{"formula": "beta-SiZr", "sg": "Cmcm", "case": "(100)-oriented surface, slab thickness = 7.5 Å", "xc": "r2SCAN+D3(BJ)-ATM", "surface energy γ [J/m²]": 2.63}
{"formula": "cubic CuLaMgZn", "sg": "F-43m", "case": "(110)-oriented surface, slab thickness = 7.3 Å", "xc": "r2SCAN+D4+SOC", "WF [eV]": 3.12}
{"formula": "trigonal La2PPt2Sb", "sg": "P3m1", "xc": "DFT (LDA)", "N(E) within ~0.4 eV of EF [states/eV per atom]": 0.427}
{"formula": "tetragonal Ca2SrZn3", "sg": "P4/mmm", "case": "(110)-oriented surface, slab thickness = 5.2 Å", "xc": "DFT-HSE06", "N(E) within ~0.2 eV of EF [states/eV per atom]": 0.594}